DFT results

TaN(001)/a-Al2O3/TaN(001) MIM structure, Ta atom (bonded to 1 O at 1.90 Å and 5 N at 2.11 to 2.29 Å; in the electrode's outer plane) in a stack
functional: PBEsol ΔSCF on r2SCAN geometries
remark: atoms' shifts narrowly missed their lab check; one small model of the interface; the stack has a lower, rebuilt form
Ta 4f core-level shift relative to the free TaF5 molecule (solid BE from E_F, molecular BE from E_vac): -10.69 eV
Ta 4f binding energy shift relative to the average peak position in the electrode interior: 0.65 eV
ΔE_B(Ta 4f, initial state) relative to the electrode interior mean: 0.44 eV
final-state effect on the tantalum 4f binding energy relative to the average inside the electrode: 0.21 eV